NiCuAl4 intermetallic (P3m1), -3% biaxial strain in the (10-10) plane, other dimensions held by EAM (force field) => elastic strain energy 15.71 meV/atom, mean in-plane stress (negative in compression) -5.549 GPa
PdAuAl2 (C2/m) by HSE (remark: doubtful: it includes the strain energy of another functional's geometry) => ΔH_f -0.67 eV/atom
BiAlCl6 (bismuth aluminum chloride) (R-3) by GGA-PBEsol (remark: doubtful: two programs disagree under PBEsol) => imaginary refractive index (193 nm) 0.870
In2PbS5 (indium lead sulfide) (P1), on the lattice of In2SnS5 by AM05 => calculated E_g^dir 0.970 eV
CoAu7 intermetallic (Fm-3m) by GGA-PBEsol (remark: not the ground state) => mass per unit volume 18.19 g/cm3, average distance from each atom to its closest neighbor 2.852 angstrom, unit cell dimension a 8.067 angstrom, average Au-site bond length (12 nearest neighbors) 2.852 angstrom
SnMoSe4 (tin molybdenum selenide) (Cm), at 2 GPa by LDA => cell volume per atom 20.9 Å^3/atom
VW3O8 (vanadium tungsten oxide) (Immm), -1.2% uniaxial strain along [001] by HSE => net magnetic moment μ 0.08 μ_B/atom
Ti3W3Al2C4 (P3m1), +0.8% uniaxial strain along [0001] by LAK => N(E) within ~0.4 eV of E_F 0.371 states/eV per atom
Ga2Se2Te (I4_1md) by LDA => calculated E_g^dir 1.731 eV
Fe2Rh3Ge (iron rhodium germanide) (P-3m1), on the lattice of Fe2Co3Ge by r2SCAN-L => calculated bandgap 0.00 eV
Mn3Fe9NiPt2 intermetallic (Cm) by r²SCAN (remark: doubtful) => cell volume per atom 13.0 Å^3/atom
HfSnS4 (hafnium tin sulfide) (C2/m) by r2SCAN+D3(BJ) => cell volume per atom 22.8 Å^3/atom